DFT results

Q: What does r²SCAN+rVV10 give for O-deficient orthorhombic Pca2_1 HfO2 with uncompensated vacancies on 1.56% of the O sites (clamped to the polar phase's (111) plane at +2% biaxial strain, in its own lowest orientation, Hf32O63 cell) (remark: not checked against measurements)?
A: The relative energy (polar Pca2_1 film = 0) is 0.0 meV per formula unit.

Task: estimate the DLPNO-CCSD(T)/CBS//B3LYP-D4 plus ωB97M-V/SMD solvation result for the rupture of the Si–N linkage of Si(NH2)F2–NH2 (a molecular model of silicon nitride) by HF and H3O⁺ acting together in water (3 further explicit waters, etchant at 1 mol/L, its parts already together, associative path) (remark: this method missed its lab check; ωB97M-V's Si-N barriers are far below those from measured etch rates).
Answer: largest free energy barrier at 25 °C measured from the reactants or any preceding minimum 78.3 kJ mol⁻¹ and lg(k/s⁻¹) per bond from Eyring theory at 25 °C and c(preassociated etchant) = 1 mol/L -0.9

Q: What does rev-vdW-DF2 + harmonic transition-state theory give for outward migration of atomic hydrogen at the silicon-terminated (111) surface of NiSi2 (2.0 H atoms/nm², from its most stable site 2.58 to 5.16 Å deep to that up to 2.58 Å deep, no tunneling) (remark: not checked against measurements)?
A: The log₁₀(k/s⁻¹) at 200 °C is 11.0, the log₁₀(k/s⁻¹) at 300 °C is 11.4 and the log₁₀(k/s⁻¹) at 400 °C is 11.7.

Task: estimate the PBE0-D3(BJ)//ωB97X-D3(BJ) result for the gas-phase dissociative ionization e⁻ + EtSH → CH3CHSH⁺ + H + 2 e⁻ (parent molecule: ethanethiol) (remark: not checked against measurements).
Answer: reaction threshold energy from thermochemistry at 0 K 10.76 eV

Task: estimate the PBE0-D3(BJ)/SMD//B3LYP-D4 result for Si–H bond cleavage in Si(SiH3)2F-H (Si cluster model) by H2O in aqueous solution (3 further explicit waters, in pure water, associative path) (remark: this method missed its lab check; in ωB97M-V/SMD it lies below a neighboring minimum, so is no barrier from that side).
Answer: G_rel of the 1st TS (Si–O formation with 2-fold H transfer, 25 °C, separated reactants as reference) 60.6 kJ mol⁻¹

Task: estimate the GGA-PBEsol result for interstitial O at the coincidence interface of Si-terminated NiSi2(111) with Ti-terminated TiN(111) (one solute atom per 0.88 nm², matched at 7:12 surface cells, rotated by 10.9°, TiN strained by -2.8% and -2.8%) (remark: not checked against measurements; an idealized interface, with no sites tried inside the TiN).
Answer: ground-state-site segregation energy from an interstitial site in bulk NiSi2 (negative if energetically favourable) -1.89 eV

Q: What does RPBE on r²SCAN geometries give for Au substituting for Ta in amorphous Ru50Ta50 (mean over sites) (remark: not checked against measurements; a learned potential made the glass; only 2 sites gave a value; sites were chosen for an easy hop of the host's atom)?
A: The impurity–vacancy binding energy with a neighboring V_Ta (positive values mean attraction) is 0.12 eV and the jump barrier into an adjacent tantalum vacancy is 0.72 eV.

Task: estimate the rev-vdW-DF2//PBE0-D3(BJ) result for the gas-phase reaction CH2CHCHO → CH2CH + HCO (remark: not checked against measurements).
Answer: enthalpy change for the reaction at 298 K 396.5 kJ mol⁻¹

Q: What does ωB97X-D3(BJ) give for the reaction of CuCl with Si2Cl6 to form Cu(SiCl3) and SiCl4 in the gas phase?
A: The interatomic distance R(Cu-Si) of the newly created bond in the first product is 2.23 Å, the Cu–Si Mayer bond order in the first product (new bond) is 1.04, the Hirshfeld charge of Cu in the first product is 0.30 e, the r(Si–Cl) for the bond formed in the second product is 2.02 Å, the MBO(Si–Cl) for the new bond in the second product is 1.25 and the partial atomic charge of silicon in the second product (Hirshfeld method) is 0.34 e.

Q: What does ωB97M-V with measured sublimation enthalpies and rev-vdW-DF2's formation energy of the solid give for the reaction CoH(PF3)4(g) + 1/2 Si2H6(g) → CoSi(s) + 4 PF3(g) + 2 H2(g) (remark: this method missed its lab check)?
A: The enthalpy of reaction at 298 K is -0.65 eV.

Q: What does HSE give for interstitial Co in cubic AlIn3As4 in P-43m (an ordered alloy) (remark: a lower state may be missing; spin-orbit coupling matters here, and is left out; less sure for a partly filled d or f shell; a charge may not be stable; this method missed its lab check)?
A: The E(+2/+1) - E_VBM is 0.28 eV and the E_CBM - E(+2/+1) is 0.76 eV.

Task: estimate the r²SCAN+rVV10 result for the etch reaction LaF3(s) + 3 CH3OH(g) → La(OCH3)3(g) + 3 HF(g) of LaF3 (bulk) in P-3c1.
Answer: overall energy of reaction per atom etched 6.55 eV

Task: estimate the CCSD(T)//ωB97X-D3(BJ) result for the gas-phase ion-pair formation e⁻ + TaEt → Ta⁺ + C2H5⁻ + e⁻ (remark: not checked against measurements; an atom's spin-orbit lowering may be too small).
Answer: reaction threshold energy from thermochemistry at 0 K 10.14 eV

Task: estimate the PBEsol ΔSCF on r²SCAN+rVV10 geometries result for an N atom (in N2; bonded to N, and to Rh of the surface) of reacted N2O (split into N2 (on Rh) and O (on Rh)) on pristine Rh(111) (coverage 1.01 per nm²) (remark: not checked against measurements; other products may be lower).
Answer: N 1s XPS BE shift (ref. N bonded to N in N2O gas, adsorbate-free surface WF added) -2.74 eV

Q: What does CCSD(T)//ωB97X-D3(BJ) give for the gas-phase reaction SiH2Cl2 + (CH3)3CNH2 → SiH2ClNHC(CH3)3 + HCl?
A: The molar reaction enthalpy ΔrH at T = 298 K is 21.0 kJ mol⁻¹.

Task: estimate the r²SCAN ΔSCF on r²SCAN+rVV10 geometries result for a Si atom (in a molecule with no bond to the surface; bonded to 3 O and C) of intact adsorbed Si(nPr)(OMe)3 on amorphous SiO2 bearing 4.1 silicon-bound CH3 groups per square nanometer (coverage 0.69 per nm²) (remark: not checked against measurements; one small patch, and a learned potential made the glass).
Answer: core-level Si 2p3/2 binding-energy shift (relative to Si bonded to 3 O and C in gaseous Si(nPr)(OMe)3) -0.70 eV, initial-state part of the Si 2p3/2 shift (relative to Si bonded to 3 O and C in gaseous Si(nPr)(OMe)3) -0.08 eV and final-state (screening) part of the Si 2p3/2 shift (relative to Si bonded to 3 O and C in gaseous Si(nPr)(OMe)3) -0.62 eV

Q: What does rev-vdW-DF2 give for PH2 on the Ru/Si-terminated CsCl-type RuSi(110) surface?
A: The q_Bader(ads) is -0.06 e, the Δφ on adsorption at 0.97 nm² per adsorbate is -0.29 eV and the highest adsorbate normal-mode frequency (harmonic approximation) is 2312 cm-1.

Q: What does RPBE//r²SCAN+rVV10 give for the etch reaction ZnF2(s) + NH3(g) → ZnF2(NH3)(g) of ZnF2 (bulk) in P42/mnm (remark: only r2SCAN+rVV10 has a lab check's verdict)?
A: The overall energy of reaction per atom etched is 0.61 eV.

Q: What does r²SCAN+rVV10 give for iPrOH adsorbed on Si(100)-(2×1), with one NH2 and one H on each dimer, and every NH2 on the same side of the row (coverage 0.85 per nm², intact)?
A: The substrate deformation energy E_def,sub is 0.05 eV, the E(adsorbate in adsorbed geometry) − E(relaxed free adsorbate) is 0.02 eV, the E_int between the deformed adsorbate and surface is -0.72 eV and the nonlocal dispersion contribution to the adsorption energy is -0.19 eV.

Task: estimate the ωB97M-V//r²SCAN+rVV10 result for the reaction HfI2* + 2 F* → Hf vacancy + HfF2I2(g) at a top Hf atom (originally bonded to 6 F) on HfF4(100) slab (1.52 nm² cell) (remark: not checked against measurements; a state may be metastable).
Answer: desorption energy (E_des) of the etch product 3.57 eV

Q: What does LAK on r²SCAN geometries give for an O atom (bonded to 1 In, 1 Ga and 1 Zn; 2.61 Å from the defect) at interstitial H (charge +1; as a hydroxyl; nearest metals Ga at 2.4 Å, In at 2.6 Å, Zn at 2.8 Å, Ga at 3.2 Å and Zn at 3.3 Å) in a-InGaZnO4 at a low density of 4.75 g/cm³ (remark: such values missed their lab check; a learned potential made the glass)?
A: The ¹⁷O quadrupole coupling constant (C_Q) is 4.60 MHz.

Task: estimate the ωB97M(2)//PBE0-D3(BJ) result for the gas-phase reaction BMe2(OiPr) → BMe(OiPr) + Me (remark: not checked against measurements).
Answer: bond dissociation enthalpy (BDE) at 298 K 431.3 kJ mol⁻¹

Q: What does ωB97M-V//PBE0-D3(BJ) give for the gas-phase reaction Ge(OEt)4 + H2S → Ge(OEt)3(SH) + EtOH (remark: not checked against measurements)?
A: The ΔH(298 K) of reaction is -0.5 kJ mol⁻¹, the Gibbs free energy of reaction at 298 K and 1 bar is -12 kJ mol⁻¹, the Gibbs free energy of reaction at 500 K and 1 bar is -21 kJ mol⁻¹ and the Gibbs free energy of reaction at 700 K and 1 bar is -31 kJ mol⁻¹.

Task: estimate the RPBE result for Al–vacancy pair on the Li sublattice in cubic LiAl3 in Pm-3m (remark: the same calculation in r2SCAN missed its lab check on diffusion in compounds).
Answer: diffusion energy barrier 1.12 eV, activation enthalpy of diffusion, ΔHf + ΔHm, at stoichiometry and 300 °C 1.92 eV and migration energy referenced to the lowest-energy metastable state on the migration path 0.74 eV